DFT results

Q: What does HSE06 give for interstitial O near the interface of SiO2 on 4H-SiC(11-20) (0.8 Å into the amorphous SiO2 from interface 1, bonded to 2 Si at charge +1, bonded to 2 Si at charge -2) (remark: one site in one model; the defect moves or rebonds away from this site; a charge may be bound only by the small cell; this method missed its lab check)?
A: The transition level above valence band of 4H-SiC (+1/0) is 0.15 eV, the transition level below conduction band of 4H-SiC (+1/0) is 2.98 eV, the transition level above valence band of amorphous SiO2 (+1/0) is 2.46 eV and the transition level below conduction band of amorphous SiO2 (+1/0) is 5.01 eV.